Computed values

Compound & Space group & Case & Theory & Result \\
\hline
BiTaCaO6 & F-43m & - & rSCAN & theoretical lowest direct bandgap 1.471 eV \\
Mg6S4TeSe & P3 & -3.6% biaxial strain in (0001), no Poisson relaxation & PBE0@PBE & theoretical lowest direct bandgap 4.498 eV \\
CaMnO2 & I41/amd & - & HSE06 & theoretical lowest direct bandgap 4.127 eV; maximum atom-resolved spin moment 4.327 Bohr magnetons \\
Cs3AgS & P63/mmc & - & PBEsol & theoretical lowest direct bandgap 1.720 eV \\